{"formula": "PSbSnZn", "sg": "#24", "xc": "r²SCAN+rVV10", "net magnetic moment [μB/atom]": 0.00}
{"formula": "AlMn5", "sg": "#65", "xc": "r2SCAN meta-GGA", "remark": "the magnetic order is undecided", "net magnetic moment [μB/atom]": 0.33}
{"formula": "Al4CoFe3", "sg": "#123", "xc": "r2SCAN meta-GGA", "net magnetic moment [μB/atom]": 0.00}
{"formula": "Bi2IInSe4", "sg": "#12", "xc": "r²SCAN+rVV10", "net magnetic moment [μB/atom]": 0.00}
{"formula": "CdHg2SSe2", "sg": "#36", "xc": "r²SCAN+rVV10", "net magnetic moment [μB/atom]": 0.00}
{"formula": "Ca2AuZn3", "sg": "Cm", "xc": "r2SCAN meta-GGA", "net magnetic moment [μB/atom]": 0.00}
{"formula": "MoTi3V", "sg": "#160", "xc": "r2SCAN meta-GGA", "net magnetic moment [μB/atom]": 0.00}
{"formula": "DySe2Tl", "sg": "#166", "xc": "HSE06 hybrid DFT", "remark": "4f moments left out", "net magnetic moment [μB/atom]": 0.00}